Calculated properties

When MoZnSb in I4mm is calculated with PBEsol, the ρ(300 K) is 59 uOhm cm.
We ran r²SCAN on tetragonal SnLaO in P4/nmm (remark: doubtful) and found that its ρ(300 K) is 60 uOhm cm.